{"compound": "tetragonal BaEuCu2S2F2", "space_group": "P4mm, tetragonal", "method": "HSE06", "calculated direct band gap [eV]": 2.32}